According to HISS, O-vacancy defect near the interface of an amorphous HfO2 film on amorphous Al2O3 (z = 4.1 Å into a-HfO2 (z = 0 at interface 1), bonding neighbors: 3 Hf) (remark: one site in one model; shallow levels aren't counted; a lower structure may be missing) has an energetically favored charge state with the Fermi level at the top of the valence band of amorphous HfO2 of 2 e and a q at E_F = E_CBM of amorphous HfO2 of -2 e.